DFT results

When La3CBi (Pnma, #62) is calculated with r²SCAN, the elastic shear modulus is 27 GPa and the elastic modulus is 69 GPa.

When HfTi2TaAu2N2 (P21/m) is calculated with r²SCAN, the elastic shear modulus is 67 GPa and the elastic modulus is 179 GPa.

When Cs2In2SiP4 (Ibam, #72) is calculated with r2SCAN+rVV10, the elastic shear modulus is 20 GPa and the elastic modulus is 49 GPa.

When CuAg5 (P-62m, #189) is calculated with r²SCAN, the elastic shear modulus is 28 GPa and the elastic modulus is 78 GPa.

When SrZnSi (I41md) is calculated with r²SCAN, the elastic shear modulus is 39 GPa and the elastic modulus is 94 GPa.

We ran r²SCAN on V2Mo2O11 (Pmn21, #31) and found that its elastic shear modulus is 44 GPa and its elastic modulus is 112 GPa.

When V3Ni10Cu5Pb2 (P-4m2, #115) is calculated with r²SCAN, the elastic shear modulus is 38 GPa and the elastic modulus is 102 GPa.

We ran r2SCAN+rVV10 on Th7Sc3Pt7Au3Pb7Sn3 (R3m) and found that its elastic shear modulus is 44 GPa and its elastic modulus is 116 GPa.

When NaSiBO4 (I-4, #82) is calculated with r²SCAN, the elastic shear modulus is 61 GPa and the elastic modulus is 154 GPa.

We ran r²SCAN on β1-Cu3Al (Fm-3m, #225) and found that its elastic shear modulus is 43 GPa.

When CsCaSb (P4/nmm, #129) is calculated with r2SCAN+rVV10, the elastic shear modulus is 9 GPa and the elastic modulus is 24 GPa.

We ran r2SCAN+U+rVV10 on TiSb(PO4)3 (R-3, #148) and found that its elastic shear modulus is 47 GPa and its elastic modulus is 114 GPa.

We ran r²SCAN on HfRuIrIn (P63mc, #186) and found that its elastic shear modulus is 51 GPa and its elastic modulus is 140 GPa.

When LiNb5O8 (P21/c, #14) is calculated with r²SCAN, the elastic shear modulus is 49 GPa and the elastic modulus is 130 GPa.

We ran r2SCAN+U on KMoO2 (R-3m, #166) and found that its elastic shear modulus is 57 GPa and its elastic modulus is 146 GPa.

We ran r2SCAN+rVV10 on Sn3O4F4 (Pbcn, #60) and found that its elastic shear modulus is 43 GPa and its elastic modulus is 106 GPa.